First-principles data

1. Au2PdZn (P4/mmm): r²SCAN average DOS within approximately ±0.2 eV of the Fermi level 0.302 states/eV per atom
2. Cu2CoCrO4 (C2/m), (001) biaxial strain, ε = -2.4%: GGA-PBEsol net magnetic moment μ 0.00 μB per atom